First-principles data

compound  space group  system  functional  result
HfGeO4  I41/a  Cu substituting for Ge, 1 in 4  HSE06  lattice constant a 4.871 Å; lattice constant c 10.45 Å; mean distance from the doped site to its 4 nearest neighbours 1.852 Å; change in volume per atom 0.186 %
TaCo2Ni  -  (100) film, about 9 Å thick, with Ru for the outermost Co  HSE06  calculated band gap 0.00 eV